Task: estimate the r²SCAN+SOC result for the (001) facet of BrClPb (space group #62) (13.7 Å thin film) (remark: doubtful: it includes the strain energy of another functional's geometry).
Answer: specific surface energy 0.17 J m-2

Q: What does HSE give for the (101) facet of Si$_3$VW$_4$ (space group #140) (6.4 Å thin film) (remark: doubtful: it includes the strain energy of another functional's geometry)?
A: The specific surface energy is 2.65 J m-2.

Q: What does r²SCAN give for the (110) facet of CaCoH$_6$Na (space group #216) (4.9 Å thin film)?
A: The specific surface energy is 0.62 J m-2.

Q: What does r²SCAN+SOC give for the (11-20) surface of MgYAlGe2 (space group P3m1) (4.2 Å film) (remark: doubtful: it includes the strain energy of another functional's geometry)?
A: The specific surface energy is 0.99 J m-2.